Calculated properties

Ni$_{3}$MgLa$_{3}$ (Cmcm, no. 63) by DFT-r2SCAN => real dielectric function ε$_{1}$(633 nm) -0.26, absorptive part ε$_{2}$ of the complex permittivity for 633 nm light 22
NiCaAsH$_{2}$ (P6$_{3}$/mmc, no. 194) by DFT-r2SCAN => width of the hyperbolic frequency range 0.00 eV, mean interband ε″ (800–2500 nm) 16